First-principles data

compound, space group, system, method, remark, result
Al2RhRu2Ti, "Cmmm, orthorhombic", -, TM, doubtful: it includes the strain energy of another functional's geometry, formation energy per atom -0.85 eV/atom
Ga4O7Sr, "C2/c, monoclinic", [001] axis strained uniaxially by +1.6%, HSE, -, softest optical mode frequency at q = 0 (negative if unstable) 77.36 cm⁻¹
La2Sc2Ge2N, I4/mmm, -, PET-MAD-S 1.6 (machine-learned potential), -, softest optical mode frequency at q = 0 (negative if unstable) 82.30 cm⁻¹
Rb2Cu2TeSe, Amm2, -, MACE-MPA-0 (machine-learned potential), -, Voigt–Reuss–Hill shear modulus 6.03 GPa; E_VRH 15.78 GPa; Poisson's ratio ν_H in the Hill approximation 0.307; longitudinal sound velocity v_l (polycrystalline) 2.377 km s⁻¹; aggregate shear-wave velocity V_S 1.254 km s⁻¹; Debye temperature derived from elastic moduli 126.0 K